Simulation summary

According to HSE06@PBE, InBPSb (space group P3m1) has a calculated smallest direct gap of 1.168 eV.
According to GLLB-SC, InP (indium monophosphide) (+1.5% biaxial strain in the (001) plane) has a calculated smallest direct gap of 1.235 eV. In experiments on unstrained InP (F-43m), the band gap is 1.35 eV (300 K).
At the PBE0@PBE level, tetragonal MgZn2S3 (space group I-4m2, No. 119) shows a calculated smallest direct gap of 4.382 eV.
At the GGA-PBEsol level, MgO (magnesium monoxide) (at 6 GPa) shows a calculated smallest direct gap of 4.982 eV. Experiment gives MgO (rock-salt, Fm-3m) at ambient pressure a band gap of 7.8 eV (approximate).
According to GGA-PBE, chalcopyrite-type LiPN2 (+2% uniaxial strain along [100], other dimensions held) has a calculated smallest direct gap of 4.723 eV.
At the HSEsol level, ZrO2 (space group P42/nmc) (at 7.5 GPa) shows a calculated smallest direct gap of 5.826 eV. As measured, ZrO2 (tetragonal, P42/nmc) has a smallest direct gap of 5.87 eV (film, nanostructure, 5 nm layers in Al2O3 nanolaminate, Al2O3 absorption subtracted, optical transmission and reflection).
According to GW (G0W0@PBE), 2H-LiNbS2 (at 3 GPa) has a calculated smallest direct gap of 2.056 eV.
At the PBE0@PBE level, tetragonal LiBeP (space group P4/nmm, No. 129) shows a calculated smallest direct gap of 2.950 eV.